Compound & Space group & System & Method & Result \\
\hline
hcp scandium & - & -4.5% [0001] uniaxial strain & PET-OMAD-S (machine-learned potential) & energy relative to the unstrained cell 11.62 meV/atom; uniaxial stress, positive in tension -4.090 GPa \\
Li2CN2 & I4/mmm & +3% biaxial strain in the (001) plane, other dimensions held & PET-MAD-S 1.6 (machine-learned potential) & energy relative to the unstrained cell 5.787 meV/atom; mean in-plane stress, positive in tension 2.505 GPa \\
periclase (magnesium monoxide) & - & [110]–[001] shear strain: +1.5% & MACE-MPA-0 (machine-learned potential) & energy relative to the unstrained cell 0.919 meV/atom; shear stress 2.038 GPa \\
β-carborundum & - & +1.2% [110] uniaxial strain & EDIP (force field) & energy relative to the unstrained cell 1.741 meV/atom; uniaxial stress, positive in tension 4.439 GPa \\